Computed values

We ran r2SCAN on Sm2Cr2C3 [C2/m] (remark: 4f moments left out) and found that its volume scaling exponent of the magnetic moment is 5.44 and its bulk modulus of elasticity is 144 GPa.